HSE12s+SOC gives TiTaAlN (P-6m2) a calculated energy band gap of 0.00 eV.
HSE06 gives the (100) surface of ZrAg2 (I4/mmm) (7.0 Å film) a calculated energy band gap of 0.00 eV.
HSE06 predicts that the (001) surface of LiLaGe2 (Pnma) (5.4 Å film) has a calculated energy band gap of 0.38 eV.
AM05 predicts that Ti4Nb4Mo4Co3Cu (P-43m) has a calculated energy band gap of 0.00 eV.
HISS gives the (001) surface of SnGe₃ (Cmcm) (H-capped slab of thickness 4.2 Å) a calculated energy band gap of 2.57 eV.
PBEsol+DMFT predicts that MgNi₂P₂ (I4/mmm) has a calculated energy band gap of 0.00 eV.
HISS predicts that the (112̄0) surface of V₃Mo₂ (R3̄m) (8.5 Å slab) has a calculated energy band gap of 0.00 eV.
HSE06 gives FrNaLiP (Pmn2₁) a calculated energy band gap of 0.94 eV.
HSE06 predicts that the (100) surface of CsK2AsO4 (I-42m) (12.7 Å film) has a calculated energy band gap of 4.44 eV.
r²SCAN gives the (112̄0) surface of SnGe₄SSe₄ (R3m) (5.9 Å slab) a calculated energy band gap of 1.10 eV.
LDA gives ScZr₄Cu (P4/mmm) a calculated energy band gap of 0.00 eV.
HSE06 gives Mg₂Pt₅P₂ (P4/mmm) a calculated energy band gap of 0.00 eV.
r²SCAN predicts that the (100) surface of RuSn2 (I4/mcm) (6.4 Å film) has a calculated energy band gap of 0.00 eV.
TM gives the (100) surface of Ca₂MgRh₂ (P4/mbm) (6.9 Å slab) a calculated energy band gap of 0.00 eV.
HSE06 gives Ba4Sr4CuAg3Sb4 (P-43m) a calculated energy band gap of 0.44 eV.
HSE06 predicts that the (112̄0) surface of BaNiGe₂ (R3̄m) (14.2 Å slab) has a calculated energy band gap of 0.00 eV.
LDA predicts that WPd₅Pt₃ (Imm2) has a calculated energy band gap of 0.00 eV.
r2SCAN-L gives RuRh₂Pt₆ (C2/m) a calculated energy band gap of 0.00 eV.
HSEsol predicts that the (100) surface of K2NiF4-type Ca₂SiO₄ (I4/mmm) (3.6 Å slab) has a calculated energy band gap of 4.22 eV.
HISS gives the (112̄0) surface of Sr₂Ag₂PBi (P3m1) (4.6 Å slab) a calculated energy band gap of 1.27 eV.
HSE03 predicts that ScSbS3 (P21/m) has a calculated energy band gap of 1.14 eV.
HSE06 gives the (100) surface of Ta₂NbO₆ (P4₂/mnm) (9.9 Å slab) a calculated energy band gap of 0.88 eV.
r2SCAN+D3(BJ)-ATM predicts that Rh2O3(II)-type Ga₂O₃ has a calculated energy band gap of 3.31 eV. In the lab, Ga2O3 (C2/m) shows a band gap of 4.9 eV (bulk).
HSE06 gives the (100) surface of Ti₂TaW₂Mo₄ (C2/m) (19.1 Å slab) a calculated energy band gap of 0.00 eV.